DFT results

Formula & Space group & Method & Remark & Result \\
\hline
Al$_{5}$W & No. 155 & r2SCAN & - & volume 15.1 Å³/atom \\
LaNa2BiS4 & P2/m & r2SCAN & - & formation energy -1.52 eV/atom \\
HfNbCSn & No. 164 & LDA & doubtful: it includes the strain energy of another functional's geometry & formation energy -0.68 eV/atom \\
Cu$_{3}$PdSr$_{4}$ & No. 25 & r2SCAN & - & volume 28.1 Å³/atom \\